According to GGA-PBEsol, BCuHg2S4 (space group C2) has a V/N of 19 A^3/atom.